Simulation summary

Q: What does hybrid DFT (HSE06) give for the vacancy–vacancy complex (V_Si–V_Si) in Si-I (charge +1, spin 1/2, about C2h symmetry, nucleus: Si with 4 Si at 2.35 to 2.38 Å, 3.81 Å from the atom with the most spin, mean of 4 alike) (remark: the ground state is unsure; not the lowest state that a search found; the isotropic part lacks core polarization)?
A: The ²⁹Si Fermi contact term is -15.5 MHz and the b(²⁹Si) (A∥ = a + 2b) is -1.59 MHz.